At the transition-state theory on r2SCAN+rVV10 level, the reaction Hf(NMe2)4 → Hf(NMe2)3* + NMe2* (Hf(NMe2)4 = tetrakis(dimethylamido)hafnium) at a full inhibitor layer of bis(dimethylamino)dimethylsilane (bound by SiMe2(NMe2)2 → SiC4H12N* + C2H6N*; 1.3 per nm²) on bare (110) face of tungsten (1.48 nm² supercell, gas pressure 10 Pa) (remark: not checked against measurements; an unconfirmed saddle; the inhibitors move aside, over an unknown barrier; with estimated vibrations) shows a log10 of the prefactor of the reaction from the adsorbed state in s⁻¹ (250 °C) of 8.2 and a log10 of the rate constant of the reaction from the adsorbed state in s⁻¹ (250 °C) of -11.9. At the transition-state theory on r2SCAN+rVV10 level, the reaction SiH3(NiPr2) → SiH3* + NiPr2* (SiH3(NiPr2) = (diisopropylamino)silane) at a full inhibitor layer of butanethiol (bound by BuSH → C4H9S* + ½ H2; 5.7 per nm²) on bare (0001) face of ruthenium (1.57 nm² supercell, gas pressure 10 Pa) (remark: not checked against measurements; from a constrained structure, not a true saddle; the inhibitors move aside, over an unknown barrier; with estimated vibrations) shows a log10 of the prefactor of the reaction from the adsorbed state in s⁻¹ (250 °C) of 12.7 and a log10 of the rate constant of the reaction from the adsorbed state in s⁻¹ (250 °C) of -40.1.